Calculated properties

Formula & Symmetry & Theory & Real part of the dielectric constant at a wavelength of 633 nm & Imaginary permittivity ε″ at 633 nm \\
\hline
Ba$_{2}$NdIrO$_{6}$ & #225 & r2SCAN & 5.2 & 0.22 \\